DFT results

At the optB86b-vdW level, BiAlTe (space group R-3m) shows a crystallographic density D_x of 6.02 g cm⁻³, an energy relative to competing phases of 58 meV/atom and a N(E_F) of 0.04 per eV per atom. According to optB86b-vdW, rutile tantalum(IV) oxide (space group P42/mnm) has a crystallographic density D_x of 9.98 g cm⁻³, an energy relative to competing phases of 57 meV/atom and a N(E_F) of 0.42 per eV per atom. Experiment gives it a density of 10 g/cm³ (tetragonal, 298 K). According to rev-vdW-DF2, LiOH·H2O (space group Pma2) has a crystallographic density D_x of 1.61 g cm⁻³. Measurements on LiOH(H2O) (C2/m) find a density of 1.51 g/cm³ (293 K). According to r2SCAN+rVV10, trisodium arsenide (space group P63/mmc) has a crystallographic density D_x of 2.45 g cm⁻³, an energy relative to competing phases of -240 meV/atom and a cohesive energy of 2.16 eV atom⁻¹. As measured, it has a density of 2.37 g/cm³ (X-ray density).